Simulation summary

With HSE06, we obtain for Cd replacing Ga paired with Cd replacing Ga in cubic gallium phosphide (charge -1, spin 1/2, about C2v symmetry, nucleus: Cd with 4 P at 2.48 to 2.52 Å, part of the defect, 2.52 Å from the atom with the most spin, mean of 2 alike) (remark: the isotropic part lacks core polarization) an isotropic part of the hyperfine interaction with cadmium-111 of 135 MHz and an axial hyperfine parameter b of ¹¹¹Cd (defined by A∥ = a + 2b) of -26.7 MHz.
Calculations on Cd replacing Si in 4H-silicon carbide (4H polytype, charge +1, spin 3/2, on the hexagonal site of Si, about C3v symmetry, nucleus: Cd with 4 C at 2.17 to 2.18 Å, part of the defect, 2.17 Å from the atom with the most spin) with r2SCAN on HSE06 geometries (remark: the isotropic part lacks core polarization) yield an isotropic part of the hyperfine interaction with cadmium-111 of 312 MHz and an axial hyperfine parameter b of ¹¹¹Cd (defined by A∥ = a + 2b) of -0.10 MHz.
With PBEsol on HSE06 geometries, we obtain for interstitial Ga paired with Cd replacing Ga in wurtzite gallium nitride (No. 186) (charge +1, spin 1/2, about Cs symmetry, nucleus: Cd with 3 N at 2.05 to 2.21 Å and 1 Ga at 2.43 Å, part of the defect, 2.43 Å from the atom with the most spin) (remark: this charge is never the stable one; the isotropic part lacks core polarization) an isotropic part of the hyperfine interaction with cadmium-111 of -28.4 MHz and an axial hyperfine parameter b of ¹¹¹Cd (defined by A∥ = a + 2b) of -10.3 MHz.